According to HSE06, N incorporated on the Se sublattice (NSe) in KCu₂NbSe₄ [Ama2, no. 40] (site 4b, x/a = 0.25, y/b = 0.5, z/c = 0.5) has a (+/0) level relative to the valence band maximum of 0.00 eV, a (+/0) level's depth below the conduction band minimum of 2.21 eV, a (0/-) level relative to the valence band maximum of 0.54 eV and a (0/-) level's depth below the conduction band minimum of 1.67 eV.
At the r²SCAN with HSE06 band edges level, Al incorporated on the Zn sublattice (AlZn) in calcite-type zinc carbonate (growth conditions giving the lowest defect formation energy) (remark: further charges may be stable) shows a ΔHf (EF = E_VBM + Eg/2) of 0.42 eV.
At the r2SCAN level, the (001) surface of BaCr(PO₄)₂ [C2/m, no. 12] (terminated by half a layer of Ba over O) shows a directionally averaged tensile surface stress of -0.7 N/m.
At the DD-RSH-CAM level, H in an interstitial position (Hᵢ) in Ag₂SiSe₃ [P2₁/c, no. 14] shows a (+/-) level relative to the valence band maximum of 1.25 eV and a (+/-) level's depth below the conduction band minimum of 0.92 eV.